DFT results

According to mBEEF, La3Lu3Bi2O6 (space group Cm) (remark: doubtful: it includes the strain energy of another functional's geometry) has an energy of formation of -2.95 eV per atom. According to HSE06, Ba2IrO3 (space group Immm) has an energy of formation of -1.92 eV per atom. At the r²SCAN level, Ga2In5Sb7 (space group I-4m2) shows an energy of formation of -0.23 eV per atom. At the PET-OMat-S (machine-learned potential) level, Sc3YS8 (space group P1) shows an energy of formation of -1.57 eV per atom. At the PBEsol level, Sc4Zr2Pd5Pt (space group C2/m) shows an energy of formation of -0.85 eV per atom. According to r²SCAN, GaTlK2Se6 (space group Cm) has an energy of formation of -0.56 eV per atom. According to r²SCAN, Sn2Cu2Mg (space group C2/m) has an energy of formation of 0.00 eV per atom. At the r²SCAN level, Zn2HgSSe2 (space group Cm) shows an energy of formation of -0.67 eV per atom. At the LDA level, gold(III) phosphate (space group C2/c) shows an energy of formation of -1.60 eV per atom. At the PBEsol level, Fe2AlGe (space group P4/mmm) shows an energy of formation of -0.30 eV per atom. According to HSE06, MnHf2 (space group I4/mmm) has an energy of formation of 0.42 eV per atom. At the PBEsol level, Al5ZrTaTi (space group P4/mmm) shows an energy of formation of -0.37 eV per atom. At the N12 level, In5N2PSbAs (space group Cm) shows an energy of formation of 0.18 eV per atom. At the PBEsol level, Ni2Mn2Ba2SbAs3 (space group C2) shows an energy of formation of -0.58 eV per atom. According to PET-OMat-S (machine-learned potential), Al3GaIn2As4Sb2 (space group Cm) has an energy of formation of -0.23 eV per atom. At the PBEsol level, ScGe2SbS5 (space group Cm) shows an energy of formation of -0.73 eV per atom. According to PET-OMat-S (machine-learned potential), Zr5C2N3 (space group P-6m2) has an energy of formation of -0.92 eV per atom. At the r²SCAN level, AlInCaGe2 (space group P3m1) shows an energy of formation of -0.39 eV per atom. At the r²SCAN level, CuNaS (space group F-43m) shows an energy of formation of -0.58 eV per atom. At the HSE06 level, BaSrAg2Zn2 (space group P-3m1) shows an energy of formation of -0.23 eV per atom. According to HSE06, Na2HfBr2I4 (space group C2/m) has an energy of formation of -1.41 eV per atom. At the r²SCAN level, D019 Ti3Sn (space group P63/mmc) shows an energy of formation of -0.33 eV per atom. According to HSE06, AlIn5P5As (space group P3m1) (remark: doubtful: it includes the strain energy of another functional's geometry) has an energy of formation of -0.38 eV per atom. According to rMS-RPBEl, HgNa2Te (space group Fm-3m) has an energy of formation of -0.69 eV per atom.